DFT results

H-Si(100)(2×1) with one Si-H bond on each dimer atom, one impact of a neutral 5 eV H atom, 0° incidence, line of flight 1.92 Å from Si located 1.2 Å under the top and 0.14 Å from Si located 2.5 Å under the top, surface temperature 0 K, depths relative to the host's highest atom, below positive by r2SCAN molecular dynamics (remark: one trajectory, not a mean) → instantaneous slab kinetic energy (t = 0.3 fs) 0.00 eV, instantaneous slab kinetic energy (t = 2.3 fs) 0.00 eV, instantaneous slab kinetic energy (t = 4.3 fs) 0.00 eV, instantaneous slab kinetic energy (t = 6.3 fs) 0.00 eV, instantaneous slab kinetic energy (t = 8.3 fs) 0.00 eV, instantaneous slab kinetic energy (t = 10.3 fs) 0.00 eV
bare (0001) surface of β-Si<sub>3</sub>N<sub>4</sub> in a reconstructed form, one impact of a neutral 25 eV O atom, normal incidence, impact parameters 1.78 Å to N (0.8 Å deep) and 0.46 Å to Si (1.9 Å deep), slab at 0 K, depth measured from the topmost host atom, positive inward by r2SCAN molecular dynamics (remark: one trajectory, not a mean) → instantaneous slab kinetic energy (t = 0.5 fs) 0.00 eV, instantaneous slab kinetic energy (t = 4.1 fs) 0.00 eV, instantaneous slab kinetic energy (t = 7.7 fs) 0.01 eV, instantaneous slab kinetic energy (t = 11.3 fs) 0.09 eV, instantaneous slab kinetic energy (t = 15.6 fs) 2.61 eV, instantaneous slab kinetic energy (t = 16.2 fs) 4.81 eV
Mo(110) with 0.5 ML O in threefold hollows, (2×1), one impact of a neutral 15 eV Ar atom, perpendicular incidence, impact site 0.1 Å from the centre of the largest hollow among the top atoms, path missing Mo (0.1 Å below the top) by 1.57 Å and Mo (0.1 Å below the top) by 1.60 Å, slab temperature 0 K, depth origin at the host's highest atom, increasing downward by r2SCAN molecular dynamics (remark: one trajectory, not a mean) → instantaneous slab kinetic energy (t = 1.3 fs) 0.00 eV, instantaneous slab kinetic energy (t = 8.9 fs) 0.00 eV, instantaneous slab kinetic energy (t = 16.6 fs) 0.00 eV, instantaneous slab kinetic energy (t = 24.5 fs) 0.02 eV, instantaneous slab kinetic energy (t = 33.1 fs) 0.23 eV, instantaneous slab kinetic energy (t = 40 fs) 1.31 eV
α-quartz SiO2(0001) with 9.7 geminal silanols per nm², one impact of a neutral 25 eV Ar atom, incident along the normal, aimed at a point 0.1 Å from the highest Si atom, on a line that passes 1.36 Å from O at the top and 1.42 Å from O 0.2 Å below the top, slab at 0 K, depths below the host's highest atom, negative above it by r2SCAN molecular dynamics (remark: the total energy wasn't well conserved; one trajectory, not a mean) → instantaneous slab kinetic energy (t = 60.6 fs) 10.79 eV, instantaneous slab kinetic energy (t = 84.6 fs) 9.33 eV, instantaneous slab kinetic energy (t = 108.6 fs) 9.79 eV, instantaneous slab kinetic energy (t = 132.6 fs) 9.37 eV, instantaneous slab kinetic energy (t = 156.2 fs) 11.16 eV, instantaneous slab kinetic energy (t = 197.2 fs) 9.13 eV